[r2SCAN] intermetallic Au2HfAl [P6_3/mmc]: field gradient Vzz (Au) = 1.16 ×10²¹ V/m², field gradient's asymmetry (Au) = 0.00, quadrupole coupling size (Au) = 15.4 MHz, highest NQR line (Au) = 7.70 MHz, field gradient Vzz (Hf) = -11.2 ×10²¹ V/m²
[r2SCAN] intermetallic FeRh4Pt [P4/mmm]: field gradient Vzz (Pt) = 1.76 ×10²¹ V/m², field gradient's asymmetry (Pt) = 0.00